ordered Mg$_{0.5}$Cd$_{0.25}$Hg$_{0.25}$Te (Pm, No. 6), neutral Te on the Hg site, 32-atom cell, from the pure elements / WC (remark: doubtful: it includes the strain energy of another functional's geometry) / energy of formation 1.66 eV
tungsten digermanide (I4/mmm, No. 139), neutral interstitial H, 48-atom cell, W-rich / optB88-vdW (remark: doubtful: it includes the strain energy of another functional's geometry) / energy of formation 1.33 eV
α-KHF2 (I4/mcm), neutral H interstitial, 32-atom cell, from the pure elements / MACE-MPA-0 (machine-learned potential) / energy of formation 1.05 eV
Sn4Ge5Si5 (P1), neutral Sn-on-Ge antisite (site 3 of 5), 28-atom cell, from the pure elements / LDA (remark: doubtful: it includes the strain energy of another functional's geometry) / energy of formation 0.03 eV
ordered Ga$_{0.125}$Al$_{0.875}$N (Pm, No. 6), neutral N monovacancy (site 1 of 8), 32-atom cell, from the pure elements / PET-OMat-S (machine-learned potential) / energy of formation 4.65 eV
Ti$_{3}$Nb$_{2}$CN$_{4}$ (Cm, No. 8), neutral Nb monovacancy (next to 2 C and 4 N), 30-atom cell, from the pure elements / r2SCAN / energy of formation 2.11 eV
CaF2 (Fm-3m), neutral Ca vacancy, 48-atom cell, F-rich / SevenNet-l3i5 (machine-learned potential) / energy of formation 1.40 eV
beta-zirconium monosilicide (Cmcm, No. 63), neutral Zr monovacancy, 24-atom cell, Si-rich / PET-OMat-S (machine-learned potential) / energy of formation 1.84 eV
ordered Mg$_{0.2}$Zn$_{0.8}$O (R3m, No. 160), neutral O monovacancy (site 1 of 5), 30-atom cell, from the pure elements / MACE-MPA-0 (machine-learned potential) / energy of formation 4.84 eV
ordered Mg$_{0.5}$Cd$_{0.25}$Zn$_{0.25}$Te (P3m1, No. 156), neutral Zn on the Cd site, 32-atom cell, from the pure elements / PET-OMat-S (machine-learned potential) / energy of formation -0.01 eV
ThCu2Si2 (I4/mmm), neutral Cu-on-Si antisite, 25-atom cell, from the pure elements / r2SCAN+D3(BJ) / energy of formation 0.82 eV
ordered InSe$_{0.75}$S$_{0.25}$ (P3m1, No. 156), neutral S on the Se site (site 1 of 3), 32-atom cell, from the pure elements / PBE+D4 (remark: doubtful: it includes the strain energy of another functional's geometry) / energy of formation -0.25 eV
PbCd2Zn3Se6 (Cm), neutral Cd vacancy (site 2 of 2), 36-atom cell, from the pure elements / PBE / energy of formation 2.14 eV
TiSe (Pnma), neutral Se interstitial, 32-atom cell, Ti-rich / PBE / energy of formation 6.04 eV
NbWMo (P3m1, No. 156), neutral Mo monovacancy, 27-atom cell, from the pure elements / MACE-MPA-0 (machine-learned potential) / energy of formation 3.47 eV
Ti$_{2}$CN (R$\bar{3}$m, No. 166), neutral Ti monovacancy (next to 3 C and 3 N), 32-atom cell, from the pure elements / PBEsol / energy of formation 6.33 eV